Simulation summary

[HSE06 on r²SCAN geometries] amorphous InGaZnO4 (cooled at 3 K/ps), O atom (bonded to 1 In, 1 Ga and 1 Zn; 3.80 Å from the defect) at an O vacancy holding two H (charge 0; as two H on metals; the missing O was bonded to 2 In and 1 Zn; nearest metals In at 2.0 Å, In at 2.1 Å, Zn at 2.2 Å, Ga at 2.9 Å and Zn at 3.3 Å) (remark: such values missed their lab check; a learned potential made the glass): ¹⁷O quadrupolar coupling constant C_Q = 4.76 MHz
[r²SCAN with semicore states] amorphous In-Ga-Zn oxide (In:Ga:Zn = 1:3:2), O atom (bonded to 1 In and 2 Ga at 1.85 to 2.08 Å), defect-free, quenched sample 2 (remark: such values missed their lab check; a learned potential made the glass): ¹⁷O quadrupolar coupling constant C_Q = 4.92 MHz
[DFT-r2SCAN] amorphous ternary oxide containing indium and zinc in a mole ratio of 1 to 3, O atom (bonded to 1 In and 3 Zn; 3.09 Å from the defect) at interstitial H (charge -1; as H on metal; nearest metals Zn at 1.6 Å, Zn at 1.9 Å, In at 2.7 Å, Zn at 2.9 Å and Zn at 2.9 Å) (remark: such values missed their lab check; a learned potential made the glass; usually not the lowest form at this charge; includes a lasting rearrangement of the glass): ¹⁷O quadrupolar coupling constant C_Q = 0.97 MHz, ηQ = 0.67
[LAK on r²SCAN geometries] amorphous InGaZnO_x (In/Ga/Zn molar ratio 2/1/1), O atom (bonded to 3 In; 2.70 Å from the defect) at interstitial H (charge -1; as H on metal; nearest metals In at 1.7 Å, In at 2.1 Å, Zn at 2.5 Å, In at 3.2 Å and In at 3.4 Å) (remark: such values missed their lab check; a learned potential made the glass; usually not the lowest form at this charge; includes a lasting rearrangement of the glass): ¹⁷O quadrupolar coupling constant C_Q = 4.16 MHz
[HSE06 on r²SCAN geometries] amorphous In-Ga-Zn oxide (In:Ga:Zn = 3:1:2), O atom (bonded to 1 Ga and 2 Zn; 3.82 Å from the defect) at interstitial H (charge +1; as a hydroxyl; nearest metals Zn at 2.2 Å, Ga at 2.5 Å, Ga at 2.8 Å, Zn at 2.8 Å and In at 3.0 Å) (remark: such values missed their lab check; a learned potential made the glass): ¹⁷O quadrupolar coupling constant C_Q = 2.13 MHz
[HSE06 on r²SCAN geometries] amorphous ternary oxide containing indium and gallium in a mole ratio of 2 to 1, O atom (bonded to 2 In and 2 Ga; 3.59 Å from the defect) at an O vacancy (charge +2; the missing O was bonded to 3 In and 1 Ga; nearest metals In at 2.1 Å, Ga at 2.1 Å, In at 2.4 Å, In at 2.7 Å and Ga at 3.1 Å) (remark: such values missed their lab check; a learned potential made the glass): ¹⁷O quadrupolar coupling constant C_Q = -2.88 MHz
[DFT-r2SCAN] amorphous In-Ga-Zn oxide (In:Ga:Zn = 5:1:6), O atom (bonded to 1 In and 3 Zn at 1.96 to 2.10 Å), defect-free, quenched sample 1 (remark: such values missed their lab check; a learned potential made the glass): ¹⁷O quadrupolar coupling constant C_Q = 4.15 MHz, ηQ = 0.70
[HSE06 on r²SCAN geometries] amorphous In-Ga-Zn oxide (In:Ga:Zn = 4:2:3), O atom (bonded to 1 In, 1 Ga and 2 Zn; 2.89 Å from the defect) at an O vacancy holding two H (charge +2; as one H on metal and a hydroxyl; the missing O was bonded to 4 In; nearest metals In at 2.1 Å, In at 2.3 Å, In at 2.6 Å, In at 2.6 Å and In at 3.3 Å) (remark: such values missed their lab check; a learned potential made the glass): ¹⁷O quadrupolar coupling constant C_Q = -2.58 MHz